Computed values

Task: estimate the PET-MAD-S 1.6 (machine-learned potential) result for the hafnium tantalum vanadium carbide HfTa2V3C6 (P4/mmm).
Answer: compression modulus 255 GPa

Q: What does PBEsol give for Mg2CdZn2O5 (R3m)?
A: The compression modulus is 123 GPa.

Task: estimate the PBEsol result for V2Al3 intermetallic (C2/m).
Answer: compression modulus 136 GPa

Q: What does PET-OMat-S (machine-learned potential) give for ZrTi2CuIn2 intermetallic (I4/mmm)?
A: The compression modulus is 97 GPa.

Q: What does PBEsol give for ordered Ga0.5Al0.5As0.25P0.5Sb0.25 (Cmm2)?
A: The compression modulus is 71 GPa.

Q: What does PBEsol give for the tantalum niobium nitride Ta5NbN6 (Imm2)?
A: The compression modulus is 328 GPa.

Q: What does MACE-MPA-0 (machine-learned potential) give for AgCu5 intermetallic (P4/mmm)?
A: The compression modulus is 120 GPa.

Task: estimate the MACE-MPA-0+D3(BJ) (machine-learned potential) result for In2Ga4Te3SSe2 (Cm).
Answer: compression modulus 21 GPa

Task: estimate the MACE-MPA-0 (machine-learned potential) result for Co6Zn3SiGe2 (Cmmm).
Answer: compression modulus 184 GPa

Task: estimate the PBEsol result for SrRhO6I (P312).
Answer: compression modulus 102 GPa

Q: What does PBEsol give for ordered Hg0.2Zn0.8S0.6Te0.4 (Imm2)?
A: The compression modulus is 62 GPa.

Task: estimate the PBEsol result for BeCdGe2P4 (I-4).
Answer: compression modulus 81 GPa